First-principles data

Crystal; Space group; Method; Result
LiNbO3-type MgTiO3; R3c; SevenNet-0 (machine-learned potential); "polycrystalline shear modulus in the Voigt-Reuss-Hill approximation 64.36 GPa; E_Hill 169.1 GPa; single-crystal elastic constant C11 270.8 GPa; single-crystal elastic constant C12 119.2 GPa; single-crystal elastic constant C13 88.94 GPa; single-crystal elastic constant C33 234.8 GPa"
Cs2MgS2O6; R-3m, #166; GGA-PBEsol; "polycrystalline shear modulus in the Voigt-Reuss-Hill approximation 22.33 GPa; E_Hill 53.44 GPa; single-crystal elastic constant C11 114.2 GPa; single-crystal elastic constant C12 37.49 GPa; single-crystal elastic constant C13 14.64 GPa"